First-principles data

optB88-vdW//rev-vdW-DF2 predicts that the dissociation of adsorbed SiF2I into adsorbed SiFI and F on Si/Ti-terminated C54 TiSi2(131) (a < b < c setting) (remark: not checked against measurements) has a reaction energy at infinite separation of the adsorbed species of -0.52 eV. optB88-vdW//rev-vdW-DF2 predicts that *CH2CC → *CHCC + *H on the Ni/Si-terminated NiSi(111) facet (remark: not checked against measurements) has a reaction energy at infinite separation of the adsorbed species of -0.28 eV. optB88-vdW//rev-vdW-DF2 predicts that the reaction NbBr5* → NbBr4* + Br* on Si-terminated NbSi2(10-12) (remark: this method puts whole depositions too far uphill) has a reaction energy at infinite separation of the adsorbed species of -0.92 eV. r2SCAN+rVV10//rev-vdW-DF2 gives SiHI2* → SiHI* + I* on the Mo/Si-terminated (110) surface of tetragonal MoSi2 (remark: not checked against measurements) a reaction energy at infinite separation of the adsorbed species of 0.12 eV. rev-vdW-DF2//r2SCAN+rVV10 predicts that the etch step (*Si)SiF3 → *SiF + SiF2(g) (SiF2 leaving; once the site has reacted with 2 F2; Ge in place of one of the site's Si neighbours) on Si(100)-(2×1), with one F on each dimer atom (1.18 nm² cell) (remark: not checked against measurements) has a reaction energy to the adsorbed products, before desorption of 1.89 eV. RPBE//rev-vdW-DF2 predicts that the reaction Si(CH3)2(OCH(CH2N(CH3)2)(CH3))* → Si(CH3)(OCH(CH2N(CH3)2)(CH3))* + CH3* on Cu(111) (remark: not checked against measurements) has a reaction energy at infinite separation of the adsorbed species of 0.79 eV. rev-vdW-DF2 gives CH3CC(a) → CH3C(a) + C(a) on the ruthenium (0001) surface (remark: not checked against measurements) a reaction energy at infinite separation of the adsorbed species of -0.33 eV. r2SCAN+rVV10 predicts that the reaction O-H* + Ru(tmm)(CO)3 → O-Ru(CO)3(tmm·H)* (Ru(tmm)(CO)3 = tricarbonyl(trimethylenemethane)ruthenium) at a full inhibitor layer of 3-hexyne (bound by hexyne + H* → C6H11*; 2.7 per nm²) on amorphous MoO3 slab with a surface OH density of 4.1 per nm², modeling the native oxide on molybdenum (supercell area of 1.46 nm²) (remark: not checked against measurements; one patch of a glass that a learned potential made) has a ΔE_r for forming the adsorbed products from the non-interacting reactants of 0.35 eV. RPBE//rev-vdW-DF2 predicts that the reaction Ru(Me-amd)(CO)2* → Ru(CO)2* + Me-amd* on Ru/Si-terminated CsCl-type RuSi(110) (Me-amd: N,N'-dimethylacetamidinate) (remark: this method puts whole depositions too far uphill) has a reaction energy at infinite separation of the adsorbed species of -0.06 eV. optB88-vdW//rev-vdW-DF2 predicts that dissociation of adsorbed CH3CHCH2 into CH3CHCH* and H* on Si-terminated t-WSi2(112) (tetragonal) (remark: not checked against measurements) has a reaction energy at infinite separation of the adsorbed species of -0.03 eV. r2SCAN+rVV10 gives the reaction O-H* + Hf(NMe2)4 → O-Hf(NMe2)3* + HNMe2 (Hf(NMe2)4 = tetrakis(dimethylamido)hafnium) at a full inhibitor layer of 2,2,6,6-tetramethyl-3,5-heptanedione (enol) (bound by Hthd + OH* → C11H19O2* + H2O; 1.7 per nm²) on amorphous HfO2 with 6.7×10¹⁴ OH/cm² (supercell area of 1.19 nm²) (remark: not checked against measurements; a surface atom is drawn up, over an unknown barrier; one patch of a glass that a learned potential made) a ΔE_r for forming the adsorbed products from the non-interacting reactants of 0.43 eV and a reaction energy from the separated reactants to the separated products of 0.31 eV. rev-vdW-DF2//r2SCAN+rVV10 predicts that the reaction Ru(EtCp)2 → C14H17Ru* + H* (by C-H scission; Ru(EtCp)2 = bis(ethylcyclopentadienyl)ruthenium) at a full inhibitor layer of bis(dimethylamino)dimethylsilane (bound by SiMe2(NMe2)2 → SiC6H17N2* + ½ H2; 0.7 per nm²) on bare Co(0001) (1.47 nm² cell) (remark: not checked against measurements; no path to this product was searched; the inhibitors move aside, over an unknown barrier) has a ΔE_r for forming the adsorbed products from the non-interacting reactants of -1.90 eV.